| compound | space group | case | theory | result |
|---|---|---|---|---|
| cubic STO | - | uniaxial [001] strain of +2% | DFT (r2SCAN) | strain energy Es 3.949 meV atom⁻¹; longitudinal stress in uniaxial tension (+) or compression (−) 5.473 GPa |
| NbO₈Sc₂Ta | P2 | uniaxial [001] strain of -2.25% | DFT-PBE | strain energy Es 3.907 meV atom⁻¹; longitudinal stress in uniaxial tension (+) or compression (−) -4.647 GPa |
| AgAu₄In₂Sn | Pmm2 | uniaxial [100] strain of -1.5% | PET-OMAD-S (machine-learned potential) | strain energy Es 0.356 meV atom⁻¹; longitudinal stress in uniaxial tension (+) or compression (−) -0.406 GPa |
| AlInO₃ | R32 | +2.25% strain along the [11̄00] axis, no transverse cell relaxation | DFT (LDA) | strain energy Es 5.915 meV atom⁻¹; longitudinal stress in uniaxial tension (+) or compression (−) 7.925 GPa |
| Hg5S4Te | I-4m2 | +3% biaxial strain in the (100) plane, other dimensions held | DFT (LDA) | strain energy Es 18.50 meV atom⁻¹; average in-plane stress (σxx + σyy)/2 (tensile > 0) 3.516 GPa |
| Hg₂SeTe | P4̄m2 | shear strain of +5.4% between the [110] and [001] directions | Stillinger-Weber (force field) | strain energy Es 5.548 meV atom⁻¹; shear stress component 1.065 GPa |
| delta-Al₃Ni₂ | P3̄m1 | uniaxial [0001] strain of +0.8% | SevenNet-l3i5 (machine-learned potential) | strain energy Es 0.574 meV atom⁻¹; longitudinal stress in uniaxial tension (+) or compression (−) 1.659 GPa |
| C₂SiW | Cm | uniaxial [100] strain of -0.5% | PET-OMAD-S (machine-learned potential) | strain energy Es 0.240 meV atom⁻¹; longitudinal stress in uniaxial tension (+) or compression (−) -1.302 GPa |
| B₂InN₃ | - | free-standing 2D crystal, in-plane uniaxial ε = +0.75%, ⊥ shortest lattice translation | PET-OMAD-S (machine-learned potential) | strain energy Es 1.118 meV atom⁻¹; uniaxial stress as force per unit width (positive for tension) 1.330 N/m |
| C₅Si₄Sn | Cm | uniaxial [010] strain of +1% | PET-OMAD-S (machine-learned potential) | strain energy Es 1.275 meV atom⁻¹; longitudinal stress in uniaxial tension (+) or compression (−) 3.555 GPa |
| La₂O₁₀Ti₃Zn | I4̄m2 | +1% (001) biaxial strain, out-of-plane dimension fixed | DFT-PBE | strain energy Es 2.661 meV atom⁻¹; average in-plane stress (σxx + σyy)/2 (tensile > 0) 3.658 GPa |
| C₃HfN₃Ti₅ | Pm | shear strain of +3% between the [001] and [010] directions | GFN1-xTB (tight binding) | strain energy Es 3.209 meV atom⁻¹; shear stress component 3.479 GPa |